Computed values

## lanthanum cobalt boride LaCo12B6 (space group No. 166), H_i^0, supercell of 38 atoms
MGGAC results
average DOS within approximately ±0.4 eV of the Fermi level: 0.567 states/eV per atom
spin polarisation of the electronic states near the Fermi level: -27.39 %
net spin magnetisation per cell: 19.71 Bohr magnetons
maximum atom-resolved spin moment: 1.489 Bohr magnetons

## Au3Cu5Sn8 intermetallic (space group No. 156), Va_Sn^0 (site 6 of 8), supercell of 48 atoms
r²SCAN results
average DOS within approximately ±0.4 eV of the Fermi level: 0.336 states/eV per atom

## strontium tantalum titanium oxide Sr3TaTi2O9 (space group No. 164)
PBEsol results
average DOS within approximately ±0.4 eV of the Fermi level: 0.191 states/eV per atom

## platinum silicide Pt2Si (space group No. 157), Zn_Pt (4-fold site), on 1 of 18 sublattice sites
optB88-vdW results
average DOS within approximately ±0.4 eV of the Fermi level: 0.142 states/eV per atom

## rhodium germanide Rh5Ge7 (space group No. 107), Va_Ge^0 (site 3 of 3), supercell of 36 atoms
optB88-vdW results
average DOS within approximately ±0.4 eV of the Fermi level: 0.449 states/eV per atom

## manganese rhodium selenide MnRh5Se8 (space group No. 119), S_Se (next to 4 Rh), on 1 of 16 sublattice sites
PBEsol results
average DOS within approximately ±0.4 eV of the Fermi level: 0.511 states/eV per atom
spin polarisation of the electronic states near the Fermi level: 8.73 %
net spin magnetisation per cell: 4.444 Bohr magnetons
maximum atom-resolved spin moment: 3.203 Bohr magnetons

## Zr7In intermetallic (space group No. 225), Va_In^0, supercell of 32 atoms
SOGGA11 results
average DOS within approximately ±0.4 eV of the Fermi level: 1.461 states/eV per atom

## Ag4GeSb3Te8 (space group No. 166), P_Te (next to 3 Ag and 3 Sb), on 1 of 16 sublattice sites
HSE06 results
average DOS within approximately ±0.4 eV of the Fermi level: 0.249 states/eV per atom

## Ag2AsS3 (space group No. 8), Te_S (next to 2 Ag and 2 As), on 1 of 15 sublattice sites
PBEsol results
average DOS within approximately ±0.4 eV of the Fermi level: 0.315 states/eV per atom

## Ru2FeAl intermetallic (space group No. 166)
r²SCAN results
average DOS within approximately ±0.4 eV of the Fermi level: 0.553 states/eV per atom
maximum atom-resolved spin moment: 3.061 Bohr magnetons

## Y3ZrRh4 (space group P4/mmm), neutral Zr vacancy, 32-atom cell
HSE06 results
average DOS within approximately ±0.4 eV of the Fermi level: 0.379 states/eV per atom

## C38-type AlGeMn, Pb_Ge, on 1 of 8 sublattice sites
LDA results
average DOS within approximately ±0.4 eV of the Fermi level: 0.469 states/eV per atom
spin polarisation of the electronic states near the Fermi level: 6.04 %
net spin magnetisation per cell: 18.21 Bohr magnetons
maximum atom-resolved spin moment: 2.571 Bohr magnetons